Calculated properties

Ca2RuB10 (space group Pbam), 99Ru Mössbauer spectrum; r2SCAN; Ru isomer shift relative to Ru metal -0.02 mm/s; ruthenium nuclear quadrupole coupling e²Qq -1.74 mm/s; Vzz(Ru) -22.4 ×10²¹ V/m²; (Vxx − Vyy)/Vzz at the Ru site 0.25
La2RuAu (space group Amm2), 99Ru Mössbauer spectrum; r2SCAN; Ru isomer shift relative to Ru metal -0.37 mm/s; ruthenium nuclear quadrupole coupling e²Qq 0.35 mm/s; Vzz(Ru) 4.48 ×10²¹ V/m²; (Vxx − Vyy)/Vzz at the Ru site 0.89
tetragonal Ta3ReRu (space group P4/mmm), Ru-99 Moessbauer spectrometry; r2SCAN; Ru isomer shift relative to Ru metal -0.03 mm/s; ruthenium nuclear quadrupole coupling e²Qq -0.30 mm/s; Vzz(Ru) -3.84 ×10²¹ V/m²; (Vxx − Vyy)/Vzz at the Ru site 0.00
cubic NbNiRuZn (space group F-43m), Ru-99 Moessbauer spectrometry; r2SCAN; Ru isomer shift relative to Ru metal -0.10 mm/s; ruthenium nuclear quadrupole coupling e²Qq 0.00 mm/s
tetragonal ZrRuSn (space group P4/nmm), Ru-99 Moessbauer spectrometry; r2SCAN; Ru isomer shift relative to Ru metal -0.35 mm/s; ruthenium nuclear quadrupole coupling e²Qq -0.37 mm/s; Vzz(Ru) -4.76 ×10²¹ V/m²; (Vxx − Vyy)/Vzz at the Ru site 0.00
tetragonal CaLa2YRu (space group P4/mmm), Ru-99 Moessbauer spectrometry; r2SCAN; Ru isomer shift relative to Ru metal 0.34 mm/s; ruthenium nuclear quadrupole coupling e²Qq -0.18 mm/s; Vzz(Ru) -2.34 ×10²¹ V/m²; (Vxx − Vyy)/Vzz at the Ru site 0.00
Ba2CdRuO6 (space group C2/m), 99Ru Mössbauer spectrum; r2SCAN; Ru isomer shift relative to Ru metal 0.29 mm/s; ruthenium nuclear quadrupole coupling e²Qq 0.03 mm/s; Vzz(Ru) 0.37 ×10²¹ V/m²; (Vxx − Vyy)/Vzz at the Ru site 0.52
Zr5Co4Ru (space group P4/mmm), 99Ru Mössbauer spectrum; r2SCAN; Ru isomer shift relative to Ru metal 0.01 mm/s; ruthenium nuclear quadrupole coupling e²Qq 0.04 mm/s; Vzz(Ru) 0.54 ×10²¹ V/m²; (Vxx − Vyy)/Vzz at the Ru site 0.00
tetragonal Ru2AuGa3 (space group P4/mmm), Ru-99 Moessbauer spectrometry; r2SCAN; Ru isomer shift relative to Ru metal -0.66 mm/s; ruthenium nuclear quadrupole coupling e²Qq 0.04 mm/s; Vzz(Ru) 0.58 ×10²¹ V/m²; (Vxx − Vyy)/Vzz at the Ru site 0.00
monoclinic RuAsSe (space group P21/c), Ru-99 Moessbauer spectrometry; r2SCAN; Ru isomer shift relative to Ru metal -0.43 mm/s; ruthenium nuclear quadrupole coupling e²Qq -0.62 mm/s; Vzz(Ru) -7.98 ×10²¹ V/m²; (Vxx − Vyy)/Vzz at the Ru site 0.15
tetragonal Hf2MoRu (space group P4/mmm), Ru-99 Moessbauer spectrometry; r2SCAN; Ru isomer shift relative to Ru metal -0.06 mm/s; ruthenium nuclear quadrupole coupling e²Qq 0.28 mm/s; Vzz(Ru) 3.58 ×10²¹ V/m²; (Vxx − Vyy)/Vzz at the Ru site 0.00
tetragonal ZrRu4Al3 (space group P4/mmm), Ru-99 Moessbauer spectrometry; r2SCAN; Ru isomer shift relative to Ru metal -0.36 mm/s; ruthenium nuclear quadrupole coupling e²Qq -0.06 mm/s; Vzz(Ru) -0.75 ×10²¹ V/m²; (Vxx − Vyy)/Vzz at the Ru site 0.57